[DFT (r2SCAN)] hexagonal La2O3 (space group P-3m1), F on O's site next to Zr on La's site, charge 0, on the O site with 6 La at 2.73 Å, atom: O with 1 Zr at 2.13 Å and 4 La at 2.72 to 2.77 Å, 2.1 Å from the defect: O Bader charge q (ground state) = -1.43 e, shift in the QTAIM atomic charge of O from its value in the defect-free crystal = 0.01 e
[RPBE//r2SCAN+rVV10] clean Si(001)-2×1, with its top layer of Sb, neutral Te atom on Si's site, 2.36 nm² cell (remark: r2SCAN+rVV10 missed its lab check; includes a rearrangement of the surface): E_seg(9→3), site below a dimer row, negative = favourable = -0.28 eV, segregation energy from the ninth to the fourth atomic layer (between the dimer rows), negative if favourable = -0.12 eV